We ran r2SCAN+rVV10 on a surface Zn atom (bonded to 3 O, and to F of the adsorbate; 1.6 Å below the adsorbate-free surface's top heavy atom) beside reacted NF3 (split into NO (with O from the slab, on O), F (on In and Zn) and 2 × F (on Ga)) on clean amorphous InGaZnO₄ (coverage 0.86 × 10¹⁴ cm⁻²) (remark: one small patch, and a learned potential made the glass; other products may be lower) and found that its shortest bond length Zn-O is 1.89 Å, its longest bond length Zn-O is 2.07 Å and its bond length Zn-F (to the adsorbate) is 2.03 Å.
We ran r2SCAN+rVV10 on a surface Zn atom (bonded to 4 O, and to O of the adsorbate; 1.1 Å below the adsorbate-free surface's top heavy atom) beside intact adsorbed MoO2Cl2 on hydroxyl-covered wurtzite-type ZnO(0001) bearing 5.6 bridge-bonded OH groups per square nanometer (coverage 0.92 × 10¹⁴ cm⁻²) (remark: the slab has an unscreened polarization field; partly dissociated, with a bond stretched by over 18%; a bond of the surface opens) and found that its shortest bond length Zn-O is 1.98 Å, its longest bond length Zn-O is 2.21 Å and its bond length Zn-O (to the adsorbate) is 2.07 Å.